{"formula": "monoclinic CdZnGe2O6(001) surface", "sg": "C2/c, no. 15", "case": "t_film = 10.6 Å", "xc": "BLYP", "surface energy σ [J/m²]": 0.88}